{"formula": "LaMgNiZn2", "sg": "Imm2", "xc": "r2SCAN meta-GGA", "mean Bader effective charge QB of La [e]": 1.37, "mean Bader effective charge QB of Mg [e]": 1.46, "mean Bader effective charge QB of Ni [e]": -1.23, "mean Bader effective charge QB of Zn [e]": -0.80}
{"formula": "monoclinic Ag2ZrS3", "sg": "C2/m, no. 12", "xc": "r2SCAN meta-GGA", "number of 4d electrons per silver atom in filled states": 9.8, "occupied Ag 4d band center relative to the valence band maximum [eV]": -3.62, "number of 4d electrons per zirconium atom in filled states": 2.6, "number of 3p electrons per sulfur atom in filled states": 4.8, "occupied S 3p band center relative to the valence band maximum [eV]": -2.94}